Task: estimate the DFT-HSE06 result for a pair made of aluminum-site lithium and aluminum-site magnesium (LiAl–MgAl) in wurtzite AlN (P63mc, hexagonal) (charge -1, spin 1, about Cs symmetry, nucleus: Al with 4 N at 1.87 to 1.91 Å, 5.0 Å from the atom with the most spin) (remark: the isotropic part lacks core polarization).
Answer: ²⁷Al Fermi contact coupling A_iso -11.9 MHz and b(²⁷Al) = (A∥ − A_iso)/2 0.62 MHz

Q: What does RPBE//rev-vdW-DF2 give for the reaction MoCp(NO)* → Mo(Cp)* + NO* on Mo(111) (remark: only an estimate, as no saddle converged)?
A: The Ea from the adsorbed reactant is 0.37 eV.

Task: estimate the DFT-r2SCAN result for an In atom (bonded to 6 O and 1 H; to 6 O without the defect; 1.91 Å from the defect) at interstitial H (charge -1; as H on metal; nearest metals Zn at 1.6 Å, In at 1.9 Å, Zn at 2.1 Å, Zn at 2.6 Å and Zn at 3.2 Å) in a-InZnO (In:Zn = 1:2) (remark: such values missed their lab check, which had only other elements; a learned potential made the glass; usually not the lowest form at this charge).
Answer: ¹¹⁵In quadrupole coupling C_Q (eQV_zz/h) -171 MHz and η (EFG) 0.69

Task: estimate the DD-RSH-CAM result for interstitial Cl in rutile TiO2 (P42/mnm) (remark: a lower state may be missing; an unsure finite-size correction; this method missed its lab check).
Answer: transition level ε(5+/3+) measured from the VBM 2.02 eV and transition level ε(5+/3+) measured down from the CBM 2.10 eV